Simulation summary

Q: What does LDA on r²SCAN+rVV10 geometries give for a free-standing (100) slab of polar orthorhombic (Pca21) Hf0.5Zr0.5O2 with 6 cation layers (polar axis c, Hf and Zr in alternate planes, 1×2 cell, bare, doped with 1 Ta for Hf and 1 N for O per 51 Å² cell, dopants in the outermost cation layer at the face with the lower vacuum level before doping) (remark: the same calculation in r2SCAN+rVV10 missed its lab check; the doped film is only metastable; the doped film is only metastable with the dopants in the middle)?
A: The energy of segregation from the centre of the film (negative if favourable) is -0.675 eV per Ta.